First-principles data

Within PBEsol, CdAs2 [I4122] is found to have a bulk modulus of 45 GPa.
Within r2SCAN, tetragonal SiS<sub>2</sub> is found to have a bulk modulus of 30 GPa.
Li<sub>3</sub>AgH<sub>4</sub>Se<sub>2</sub>S<sub>2</sub> [P2, no. 3] (2/2 superlattice) was studied in PET-OMat-S (machine-learned potential) (remark: doubtful: the cell is unstable against strain in DFT), where its bulk modulus equals 20 GPa.
Within optB88-vdW, B2 MoW (1/1 superlattice) is found to have a bulk modulus of 283 GPa.
Within PBEsol, PdGa [Pm-3m] is found to have a bulk modulus of 160 GPa.
Within PBEsol, rock-salt TaC [Fm-3m] is found to have a bulk modulus of 346 GPa. Experimentally, TaC (Fm-3m) has a bulk modulus of 330 GPa (298 K, isothermal).
FeNiPd<sub>3</sub>Au [Pmmm, no. 47] (1/1 superlattice) was studied in EAM (force field), where its bulk modulus equals 175 GPa.
Within PBEsol, MoFePt<sub>2</sub> [P4/mmm, no. 123] is found to have a bulk modulus of 260 GPa.
Sr<sub>2</sub>Ag<sub>4</sub>ZnGe<sub>3</sub> [P-4m2, no. 115] was studied in PET-OMAD-S (machine-learned potential), where its bulk modulus equals 66 GPa.
Co10CuPd [P-6m2] (1 + 1 superlattice) was studied in SevenNet-l3i5 (machine-learned potential), where its bulk modulus equals 184 GPa.
CsKAgF<sub>5</sub> [Pmmm, no. 47] (1/1 superlattice) was studied in PET-MAD-S 1.6 (machine-learned potential), where its bulk modulus equals 22 GPa.
Within MACE-MPA-0 (machine-learned potential), Pb<sub>2</sub>H<sub>2</sub>O<sub>2</sub>ClBr [P3m1, no. 156] is found to have a bulk modulus of 38 GPa.
Within EAM (force field), Co<sub>2</sub>PdNi<sub>3</sub> [P3m1, no. 156] is found to have a bulk modulus of 170 GPa.
La<sub>2</sub>Au<sub>8</sub>InAg [P-4m2, no. 115] (1/1 superlattice) was studied in PET-OMat-S (machine-learned potential), where its bulk modulus equals 99 GPa.
Within PET-MAD-S 1.6 (machine-learned potential), Pd2S [P63/mmc] is found to have a bulk modulus of 145 GPa.
Within MACE-MPA-0 (machine-learned potential), YNiPtB<sub>2</sub>C [Cmmm, no. 65] (2/2 superlattice) is found to have a bulk modulus of 180 GPa.
Within PET-OMat-S (machine-learned potential), MoCo<sub>2</sub>Ga [I4/mmm, no. 139] is found to have a bulk modulus of 206 GPa.
KBiSTe [P21/m] was studied in MACE-MPA-0 (machine-learned potential), where its bulk modulus equals 26 GPa.
InN [F-43m] was studied in PBEsol, where its bulk modulus equals 135 GPa. Experimentally, InN (wurtzite, P63mc) has a bulk modulus of 140 GPa (300 K, adiabatic, derived from measured elastic constants).
Cs<sub>2</sub>LaScCd<sub>2</sub>S<sub>6</sub> [Amm2, no. 38] (2/2 superlattice) was studied in PET-OMat-S (machine-learned potential), where its bulk modulus equals 24 GPa.
Within PET-OMat-S (machine-learned potential), LaCoGe<sub>2</sub>Si [I4mm, no. 107] is found to have a bulk modulus of 97 GPa.
Sr2LiCuP2 [Pmm2] (1 + 1 superlattice) was studied in HSE12, where its bulk modulus equals 56 GPa.
Mg<sub>2</sub>CrMoN<sub>4</sub> [P-3m1, no. 164] (2/2 superlattice) was studied in PET-OMat-S (machine-learned potential), where its bulk modulus equals 231 GPa.
Within MACE-MPA-0 (machine-learned potential), TaTiCo<sub>6</sub> [I4mm, no. 107] (1/1 superlattice) is found to have a bulk modulus of 196 GPa.